First-principles data

α-cristobalite SiO2(101) with 4.9 single silanols per nm², band of the bend of OH bonded to Si (mixed with the motion of the slab's own bonds; Si-O stretch of OH bonded to Si; the higher in wavenumber of 2 such; 5 modes per cell) at the reacting site before the step O-H* + MoOCl4 → O-MoOCl3* + HCl, 1.6 nm² cell by rev-vdW-DF2 (remark: not checked against measurements) → infrared intensity (per cell, field normal to the surface) 140 km/mol